β-Si3N4(0001) slab terminated by 6.0 NH2 and 6.0 NH per square nanometer of surface, C atom (in C10H14IrO4; bonded to O and 2 C; one of 4 alike) of the adsorbed product of the step N-H* + Ir(acac)3 → N-Ir(acac)2* + Hacac, θ = 0.67 nm⁻²
functional: r2SCAN ΔSCF on r2SCAN+rVV10 geometries
remark: its lab check passed, but had no case like this; the product may have lower forms; less sure, as electrons probably drifted into a level that the hole pulls down
C 1s BE (vs. E_vac of the adsorbate-free surface, one-point calibration to experiment): 290.61 eV

dimerized Si(100) (2×1) with a monolayer of H, one on each dimer atom, C atom (in C4H13N2Si; bonded to 3 H and N; one of 4 alike) of the adsorbed product of the step Si-H* + SiH(NMe2)3 → Si-SiH(NMe2)2* + HNMe2, θ = 0.85 nm⁻²
functional: r2SCAN ΔSCF on r2SCAN+rVV10 geometries
remark: its lab check passed, but had no case like this; the product may have lower forms
C 1s BE (vs. E_vac of the adsorbate-free surface, one-point calibration to experiment): 290.06 eV

clean InP(110) slab, C atom (bonded to 2 O and C) of intact adsorbed acetic acid, θ = 0.68 nm⁻²
functional: HSE06 ΔSCF on r2SCAN+rVV10 geometries
remark: its lab check passed, but had no case like this; less sure, as electrons probably drifted into a level that the hole pulls down
C 1s BE (vs. E_vac of the adsorbate-free surface, one-point calibration to experiment): 294.08 eV

Ru(0001)-(2×2) with 0.25 ML of O in hcp sites, C atom (bonded to 2 H, N and C; C-N 1.48 Å, C-C 1.54 Å) of intact adsorbed trimethyl(pyrrolidino)silane, θ = 0.99 nm⁻²
functional: RPBE ΔSCF on r2SCAN+rVV10 geometries
remark: its lab check passed, but had no case like this; the hole is probably overscreened in this small cell
BE(C 1s) relative to the Fermi edge with single-line experimental calibration: 285.50 eV